## amorphous InGaZnO4 (cooled at 270 K/ps), O atom (bonded to 2 In and 1 Ga; 3.37 Å from the defect) at interstitial H (charge -1; as a hydroxyl; nearest metals Ga at 2.3 Å, Ga at 2.6 Å, In at 2.9 Å, Ga at 2.9 Å and Zn at 3.0 Å)
LAK on r2SCAN geometries results
remark: such values missed their lab check; a learned potential made the glass; metals trap two of the electrons, and in HSE06 such forms are almost never as stable as charge +1; includes a lasting rearrangement of the glass
oxygen-17 quadrupolar coupling C_Q: 3.36 MHz